First-principles data

Calculations on Mn2 Ni3 Pt2 Ru3 [#123] with r²SCAN (remark: doubtful) yield a calculated E$_{g}$ of 0.00 eV.
Calculations on Ba5 In8 La2 Sr1 [#139] (+2% biaxial strain in (100), no Poisson relaxation) with HSE06 yield a calculated E$_{g}$ of 0.00 eV.
With HSE06, we obtain for Sn1 Zn3 [#221] (same cell size and shape as SnNi$_{3}$) a calculated E$_{g}$ of 0.00 eV.
With LDA, we obtain for Ta1 Ti6 [#139] a calculated E$_{g}$ of 0.00 eV.
When Sb2O3 (senarmontite, Fd-3m) is measured, the band gap is 4.2 eV. Calculations on Sb2O3 [R-3c] with HSE06 yield a calculated E$_{g}$ of 3.10 eV.
With mTASK, we obtain for Na2PtC6N6 [P-31m] (+0.5% biaxial strain in the (0001) plane) a calculated E$_{g}$ of 6.59 eV.
Calculations on Ag1 In1 Sn1 [#216] with M06-SX yield a calculated E$_{g}$ of 0.00 eV.
Calculations on As1 Sc6 Sn2 [#189] with HSEsol yield a calculated E$_{g}$ of 0.00 eV.
With HSE06+D3, we obtain for As1 I1 Te1 [#11] (ε$_{biax}$ = +1.2% in the (100) plane) a calculated E$_{g}$ of 1.30 eV.
With optB88-vdW, we obtain for BaCaPH [P63mc] a calculated E$_{g}$ of 1.90 eV.
With HISS, we obtain for Ag1 Au4 In6 Sr2 Y4 Zn1 [#44] (same cell size and shape as Ca$_{2}$Y$_{4}$Au$_{4}$ZnAgIn$_{6}$) a calculated E$_{g}$ of 0.00 eV.
In the lab, Se1 Sn1 (orthorhombic, Pnma) shows a band gap of 0.9 eV. Calculations on Se1 Sn1 [#221] with HSE06 yield a calculated E$_{g}$ of 0.00 eV.
With HSE06, we obtain for Na3AsS4 [I-42m] a calculated E$_{g}$ of 3.47 eV.
Calculations on Ni2Co3In3 [P-62m] (on the lattice of Pd2Co3In3) with PBEsol+DMFT yield a calculated E$_{g}$ of 0.00 eV.
Calculations on Pb2 Ta1 [#180] with HSE06 yield a calculated E$_{g}$ of 0.00 eV.
Calculations on Be3 Hg2 S8 Zn3 [#156] with PBEsol yield a calculated E$_{g}$ of 1.06 eV.
With HSE06, we obtain for Na1 O12 Sb1 V4 [#2] (ε$_{biax}$ = +1% in the (001) plane) a calculated E$_{g}$ of 2.39 eV.
With revM06, we obtain for Au1 La1 Se2 [#7] (same cell size and shape as LaAuS$_{2}$) (remark: doubtful: a control may not isolate what it is meant to, or may not be quite as described) a calculated E$_{g}$ of 3.48 eV.
With HSE06, we obtain for CsCl-type PdAl (ε$_{biax}$ = +0.8% in the (001) plane) a calculated E$_{g}$ of 0.00 eV.
With HSE12s, we obtain for Al1 Cu3 Ir4 [#139] a calculated E$_{g}$ of 0.00 eV.
With evGW0@PBEsol, we obtain for Pt2 Se6 Zr1 [#12] (+2.4% biaxial strain in (001), no Poisson relaxation) a calculated E$_{g}$ of 1.12 eV.
Calculations on Al4 Co5 [#139] with MS-B86bl yield a calculated E$_{g}$ of 0.00 eV.
Measurements on Au1 Se1 (α, C2/m) find a band gap of 0.6 eV (bulk). With WC, we obtain for Au1 Se1 [#87] a calculated E$_{g}$ of 0.00 eV.
Calculations on Ba1 S4 Se2 Ta2 [#8] (external pressure of 1 GPa) with r²SCAN0 yield a calculated E$_{g}$ of 2.57 eV.
With rev-vdW-DF2, we obtain for Nb1 Re1 Se8 Ta2 [#25] a calculated E$_{g}$ of 0.00 eV.
Calculations on α-Mg$_{2}$V$_{2}$O$_{7}$ (-3% axial strain along [010] at fixed cross-section) with LDA yield a calculated E$_{g}$ of 3.18 eV.
With r²SCAN-L, we obtain for WPt2SSe5 [P3m1] a calculated E$_{g}$ of 0.00 eV.
Calculations on ilmenite NiTiO$_{3}$ (+2% axial strain in the [0001] direction) with PBEsol+U yield a calculated E$_{g}$ of 2.96 eV.
Calculations on V3HfSSe7 [Cm] with HSE06 yield a calculated E$_{g}$ of 0.00 eV.
Experimentally, Sr2Nb2O7 (Cmc21) has a band gap of 3.9 eV (layered perovskite). Calculations on layered perovskite Sr$_{2}$Nb$_{2}$O$_{7}$ [#36] with PBEsol yield a calculated E$_{g}$ of 2.64 eV.
Calculations on Al5 Cu1 Ir1 Ta1 [#156] with HSE06 yield a calculated E$_{g}$ of 0.00 eV.
Calculations on Cu1 Ge1 Pd2 [#225] with TPSS yield a calculated E$_{g}$ of 0.00 eV.